Computed values

formula & symmetry & method & result \\
\hline
Sc2ZrCo3 & P4/mmm & MACE-MPA-0 (machine-learned potential) & E_form -0.35 eV/atom \\
Sn3Cd3Se5Te & P3m1 & M06-SX & theoretical Eg^dir 0.586 eV \\